Computed values

crystal	symmetry	functional	result
Sn2Se2S	R-3m, #166	rev-vdW-DF2	density 5.66 g/cm³; energy above the lowest-energy combination of other phases 13 meV per atom; D(E_F) 0.33 per eV per atom
BeMn2Si3	P4mm, #99	DFT-r2SCAN	bulk modulus K 218 GPa